## amorphous In-Ga-Zn-O (In:Ga:Zn = 1:4:1), Ga atom (bonded to 4 O; 2.69 Å from the defect) at an O vacancy holding two H (charge +2; as one H on metal and a hydroxyl; the missing O was bonded to 3 Ga and 1 Zn; nearest metals Ga at 1.8 Å, Ga at 2.0 Å, Ga at 2.4 Å, Zn at 2.7 Å and Ga at 3.5 Å)
DFT (r2SCAN) results
remark: not checked against measurements; a learned potential made the glass; without the cell's charged background, about 0.2 eV higher per unit of positive charge; with the core hole its sign may differ
initial-state Ga 1s binding energy relative to the average for gallium in the defect-free film: -0.21 eV
initial-state gallium 1s core-electron binding energy minus that of the same atom without the defect: 0.29 eV

## amorphous In-Ga-Zn oxide (In:Ga:Zn = 2:1:1), In atom (with a share of the trapped electrons; neighbours O at 2.18, 2.22, 2.24 and 2.34 Å; nearest metal In at 2.88 Å; 2.0 Å from the defect) at an O vacancy holding one H (charge -1; as H on metal; the missing O was bonded to 3 In and 1 Zn; nearest metals Zn at 1.7 Å, In at 1.9 Å, In at 2.0 Å, In at 2.4 Å and Ga at 3.7 Å)
HSE06 on r2SCAN geometries results
remark: such values missed their lab check, which had only other elements; a learned potential made the glass; it may ionize in a larger cell; metals trap two of the electrons, and in HSE06 such forms are almost never as stable as charge +1
¹¹⁵In quadrupole coupling C_Q (eQV_zz/h): -204 MHz
asymmetry parameter of the nuclear quadrupole interaction: 0.44

## gaseous Mo(CO)3(PF3), name: tricarbonyl(trifluorophosphine)molybdenum
G0W0@ωB97X-D3(BJ)//ωB97X-D3(BJ) results
remark: not checked against measurements
binding energy of the occupied level numbered 19 from the HOMO, degenerate sets counted once: 34.9 eV
binding energy of the occupied level numbered 20 from the HOMO, degenerate sets counted once: 38.1 eV
binding energy of the occupied level numbered 21 from the HOMO, degenerate sets counted once: 39.7 eV

## O6Pb2TiZr [R3m, #160], substitutional cobalt on the titanium site
DD-RSH-CAM results
d_min(Co–O), q = -2: 2.08 Å
off-center distance of the Co dopant, charge state -2: 0.08 Å

## Si, platinum–zinc defect pair (Pt_{Si}–Zn_{Si}), charge -1, spin 1/2, about Cs symmetry, nucleus: Si with 1 Pt at 2.32 Å and 3 Si at 2.35 to 2.39 Å, 2.32 Å from the atom with the most spin, mean of 2 alike
r2SCAN on HSE06 geometries results
remark: sensitive to the k-mesh; rough, as it's sensitive to the k-mesh; the isotropic part lacks core polarization
²⁹Si a_iso: -21.6 MHz
²⁹Si dipolar hyperfine coupling T (A∥ = a_iso + 2T): -5.08 MHz

## gaseous Mo(NMe2), name: (dimethylamido)molybdenum
binary-encounter-Bethe (BEB) theory on G0W0 levels//ωB97X-D3(BJ) results
remark: not checked against measurements
Maxwellian electron-impact ionization rate coefficient at Te = 2 eV: 1.9e-15 m³/s
Maxwellian electron-impact ionization rate coefficient at Te = 3 eV: 9.1e-15 m³/s
Maxwellian electron-impact ionization rate coefficient at Te = 5 eV: 3.9e-14 m³/s
Maxwellian electron-impact ionization rate coefficient at Te = 10 eV: 1.5e-13 m³/s

## solid Mn(C9H9S)(CO)3, molecular crystal, space group P21/m, 2 formula units per primitive cell
rev-vdW-DF2 results
remark: this method missed its lab check on differences between like compounds; this functional's sublimation energies depend on the pseudopotentials
electronic sublimation energy (no vibrational corrections): 110.7 kJ/mol
enthalpy of sublimation at 298 K: 105.4 kJ/mol
energy cost of breaking up the lattice into free molecules without geometry relaxation: 111.6 kJ/mol
ΔE_intra (crystal conformation → relaxed gas-phase conformation): -1.0 kJ/mol

## hexagonal La2O3, hafnium–vacancy defect pair (Hf_{La}–v_{La}), charge -3, spin 1/2, about C1 symmetry, nucleus: La with 7 O at 2.33 to 2.75 Å, 6.8 Å from the atom with the most spin
hybrid DFT (HSE06) results
remark: not fully relaxed; probably depends on the cell's size; the isotropic part lacks core polarization
isotropic hyperfine constant a_iso of ¹³⁹La: 14.6 MHz
anisotropic ¹³⁹La hyperfine coupling constant b (A∥ = a + 2b): -0.28 MHz